Calculated properties

* Ge3Si3N8 in C2: DFT (PBE) mean bond length at the Si site for 4-fold coordination 1.759 angstrom
* Mg4SiGe3N8 in P1: DFT-LDA mean bond length at the Si site for 4-fold coordination 1.753 angstrom
* GeSi2N4 in Pm: DFT (PBEsol) mean bond length at the Si site for 4-fold coordination 1.747 angstrom